Simulation summary

| Crystal | Space group | Case | Theory | Result |
|---|---|---|---|---|
| Ni6GeSi2 | P-62m, no. 189 | - | SevenNet-0 (machine-learned potential) | mean atomic volume 11.5 Å3/atom |
| ordered SnS0.5Se0.5 | P2_1/c, no. 14 | - | PBEsol | formation energy -0.47 eV per atom |
| Hf2SnSiO8 | Cmm2, no. 35 | - | PBE | hole effective mass mh* harmonically averaged over directions 2.036 m_0 |
| Hf2Si2PBr | P4mm | on the lattice of Hf2Si2PCl | PBE | C44 92.75 GPa |